Computed values

KSrBr3 (potassium strontium bromide) (space group Cmcm), (110)-oriented surface, 12.6 Å slab by r2SCAN+rVV10 -> valence band maximum below the vacuum level 6.7 eV
Sc3PdO (scandium palladium oxide), (100)-oriented film, around 9 Å in thickness, indices relative to the ordered structure's axes, outermost Sc exchanged for Bi by HSE06 hybrid DFT -> E_vac − E_F 4.1 eV
PtTe (platinum telluride) (space group P42/mmc), (101)-oriented surface, 6.8 Å slab by HISS -> electronic DOS in a window of about ±0.2 eV centered on the Fermi energy 0.488 states/eV per atom
BiSbSe3 (space group Cm) by r2SCAN+D3(BJ) -> hole effective mass (harmonic mean over directions) 0.384 mₑ, mixing enthalpy with respect to P-3m1 Bi2Se3 and P-3m1 Sb2Se3 -1.954 meV atom⁻¹
MgCdHg2Se4 (space group P3m1), neutral O interstitial, 32-atom cell by r2SCAN meta-GGA -> displacement d_max of the most displaced host atom 0.823 Å
Co-Pd compound Co6Pd (space group R-3m), Ni replacing Co (site 1 of 3), 16.7% Ni substitution by optPBE-vdW -> electronic DOS in a window of about ±0.4 eV centered on the Fermi energy 1.176 states/eV per atom, spin polarization P close to the Fermi level -67.99 %, net spin magnetisation per cell 9.185 Bohr magnetons, largest atomic spin magnetic moment 1.747 Bohr magnetons
Ir-Pt-Al compound IrPt2Al3 (space group I4/mmm) by r2SCAN+D3(BJ)+SOC -> electronic DOS in a window of about ±0.4 eV centered on the Fermi energy 0.217 states/eV per atom
Li2PbMnCl6 (lithium lead manganese chloride) (space group R-3) by BEEF-vdW -> calculated electronic band gap 2.4 eV
GeSi2 (space group Amm2) by r2SCAN meta-GGA -> calculated largest E_g near the Fermi energy 0.545 eV, calculated electronic gap between occupied and empty levels 0.545 eV
Hf2ZrTaSi2 (space group Fmm2) by DFT (PBEsol) -> softest optical mode frequency at q = 0 (negative if unstable) 108.6 cm⁻¹
Ag2ZnSiTe4 (space group I-42m), neutral Ag vacancy, 32-atom cell by r2SCAN+D3(BJ) -> calculated largest E_g near the Fermi energy 0.685 eV, calculated electronic gap between occupied and empty levels 0.000 eV
KGeH3 (space group P21/m) by HSE06 hybrid DFT -> cell parameter a 4.828 Å, unit cell dimension b 5.453 Å, unit-cell edge length c 7.001 Å, calculated density 2.197 g/cm3, mean nearest-neighbour distance 1.860 Å, conventional-cell β 109.7 degrees
MoAs2 (molybdenum arsenide) (space group P21) by DFT (PBEsol) -> electronic DOS in a window of about ±0.4 eV centered on the Fermi energy 0.261 states/eV per atom
Pt-Co-Rh-Al compound PtCo2Rh3Al6 (space group Cmmm) by optB88-vdW -> net magnetic moment μ 0.1 μB/atom
Ag-Cu-Al compound Ag2CuAl2 (space group R3m), (11-20)-oriented surface, 4.3 Å slab by EAM (force field) -> γ_surf 1.2 J m⁻²
HgGeF6 (space group R-3), neutral F vacancy, pure-element reservoirs, 32-atom supercell by DFT (PBEsol) -> formation energy 3.6 eV